DFT results

formula  space group  case  method  remark  result
MgZnSiO₄  Cm  B at the Si position (B_Si) (site 1 of 2), 1 of 4 replaced  GGA-PBEsol  -  net spin moment of the cell 1 μB; largest spin moment on one atom 0.265 μB
NaCuMnSe₂  Cm  Pb at the Cu position (Pb_Cu), 1 of 6 replaced  r²SCAN+rVV10  -  net spin moment of the cell 1 μB; largest spin moment on one atom 4.337 μB
NaMnSi2O6  C2/c  neutral O vacancy (site 1 of 3), 40-atom cell  r²SCAN+rVV10  -  net spin moment of the cell 16 μB; largest spin moment on one atom 3.840 μB
CaMg₆VO₈  P4/mmm  neutral O vacancy (Vac_O) (next to 5 Mg and 1 V), periodic cell with 32 atoms  GGA-PBEsol  doubtful: the moment doesn't fit the electron count, so bands are partly filled on this k-mesh  net spin moment of the cell 5.875 μB; largest spin moment on one atom 2.233 μB
SrLuCuSe₃  Cmcm  Zr at the Lu position (Zr_Lu), 1 of 6 replaced  optB88-vdW  doubtful: the moment doesn't fit the electron count, so bands are partly filled on this k-mesh  net spin moment of the cell 0.829 μB; largest spin moment on one atom 0.560 μB
ZnMoO4  P2/c  Ag substituting for Zn, 1 in 4  vdW-DF-cx+SOC  doubtful: the moment doesn't fit the electron count, so bands are partly filled on this k-mesh  net spin moment of the cell 0.723 μB; largest spin moment on one atom 0.299 μB; largest orbital moment on one atom, in size 0.078 μB
NaYP₂O₇  P2₁  Si at the P position (Si_P) (site 1 of 2), 1 of 8 replaced  GGA-PBEsol  -  net spin moment of the cell 1 μB; largest spin moment on one atom 0.250 μB
BaSe₂O₅  C2/c  neutral Cu interstitial defect (Cuᵢ), periodic cell with 32 atoms  vdW-DF-C09  -  net spin moment of the cell 1 μB; largest spin moment on one atom 0.508 μB
FeBiO₄  Cmmm  neutral O self-interstitial (Oᵢ), periodic cell with 24 atoms  OFR2  doubtful: the cells may be in different spin or electronic states, so their differences needn't come from the stated change  net spin moment of the cell 14.24 μB
AgAlS₂  P3m1  Co at the Ag position (Co_Ag), 1 of 9 replaced  GGA-PBEsol  -  net spin moment of the cell 2 μB; largest spin moment on one atom 1.709 μB
NiSO₄  Cmcm  neutral S vacancy (V_S), periodic cell with 48 atoms  GGA-PBEsol  not the ground state  net spin moment of the cell 16 μB; largest spin moment on one atom 1.665 μB
Ag2ZnSiS4  Pc  Sb substituting for Si, 1 in 4  r²SCAN  -  net spin moment of the cell 1 μB; largest spin moment on one atom 0.203 μB
K₃InP₂  C2/c  Te at the P position (Te_P), 1 of 8 replaced  r²SCAN+D4  doubtful: the moment doesn't fit the electron count, so bands are partly filled on this k-mesh  net spin moment of the cell 0.624 μB; largest spin moment on one atom 0.063 μB
SbTeCl  P3m1  neutral antisite Te on the Cl sublattice (Te_Cl), periodic cell with 27 atoms  vdW-DF-C09  doubtful: the moment doesn't fit the electron count, so bands are partly filled on this k-mesh  net spin moment of the cell 0.740 μB; largest spin moment on one atom 0.241 μB
HfSeH₂  R3m  Sb at the Se position (Sb_Se), 1 of 16 replaced  N12  doubtful  net spin moment of the cell 0.144 μB; largest spin moment on one atom 0.019 μB
FeCo₄Ga₃  P4/mmm  Ni at the Fe position (Ni_Fe), 1 of 4 replaced  r²SCAN  doubtful  net spin moment of the cell 20.62 μB